Simulation summary

Formula  Symmetry  Case  Functional  Result
Cr1 Ge2 P6  P-1  no spin  r²SCAN+rVV10  density 4.31 g/cm³; cohesive energy 3.79 eV/atom
Na1 O5 Ru1 S1  C2/c  -  r2SCAN  density 4.22 g/cm³; cohesive energy 4.45 eV/atom
In3 N4 Y1  P-3m1  -  r2SCAN  density 6.57 g/cm³; energy above competing phases 60 meV/atom; cohesive energy 4.31 eV/atom; states at Fermi level 0.17 per eV per atom
pyroxene-type BiGaO3  -  -  r2SCAN  density 7.79 g/cm³; energy above competing phases 16 meV/atom; cohesive energy 4.41 eV/atom
Ba1 Ni2 O6 Ti1  Cmc21  -  r²SCAN+U  density 5.34 g/cm³; energy above competing phases 71 meV/atom
Ni3 O5 Si1  P21/m  -  r²SCAN+U  density 5.54 g/cm³; energy above competing phases 2 meV/atom
MgGe2Bi2  R-3m  -  r²SCAN+rVV10  density 7.60 g/cm³; energy above competing phases 251 meV/atom; cohesive energy 2.86 eV/atom; states at Fermi level 0.27 per eV per atom
F2 H1 O4 P1 Zr1  P-1  -  r²SCAN+rVV10  density 3.21 g/cm³; energy above competing phases 35 meV/atom; cohesive energy 5.67 eV/atom
Ba1 Fe1 Te3  Cmce  -  r2SCAN  density 5.35 g/cm³; energy above competing phases 119 meV/atom; cohesive energy 3.50 eV/atom; states at Fermi level 0.21 per eV per atom
Fe3Ni2  C2/m  -  PBEsol  density 8.68 g/cm³; energy above competing phases 80 meV/atom; states at Fermi level 0.96 per eV per atom
Cu1 Li1 O2  Fd-3m  -  r²SCAN+U  density 4.98 g/cm³; energy above competing phases 12 meV/atom
KNa13LaTcSi4O20  P1  -  r2SCAN  density 3.09 g/cm³; energy above competing phases 63 meV/atom; cohesive energy 4.81 eV/atom